Within r²SCAN, RuBe3 (P21/c) is found to have a magnetic moment per atom of 0.00 μ_B/atom.
Within r²SCAN, ZnBe₄Se₅ (112̄0) (R3m, no. 160) is found to have an ionization potential of 6.05 eV.
Within BSE on r2SCAN, V₃(O₂)F₁₃ (P2₁/m, no. 11) (element: O) is found to have an energy of the first O K-edge peak below the conduction band minimum (BSE) of 2.0 eV and an O K-edge linear dichroism of 12.21 Mb.
Within r2SCAN+rVV10, KGaSb4 (Pnma) (temperature: 300) is found to have a κ_L,c(300 K) from DFT (r2SCAN) + phonon BTE of 0.69 W/m-K.